Calculated properties

When Co substituting for Si at the coincidence interface of Si-terminated CoSi2(111) with Ti(0001) (most stable site, one antisite atom per 0.86 nm², matched at 7:12 surface cells, rotated by 10.9°, Ti strained by -2.2% and -2.2%) is calculated with DFT-r2SCAN (remark: an idealized interface, with no sites tried inside the Ti; the partner has distorted; the host has moments that may be an artifact; the interface was relaxed in a higher electronic state), the nearest-neighbour Co-Co distance of the antisite atom is 2.35 angstrom, the nearest-neighbor Co-Ti distance from the antisite atom is 2.44 angstrom, the nearest-neighbor Co-Si distance from the antisite atom is 2.71 angstrom, the local magnetic moment (Hirshfeld) on the Co antisite atom is 1.61 μB and the Voronoi volume of the Co antisite is 12.5 Å^3.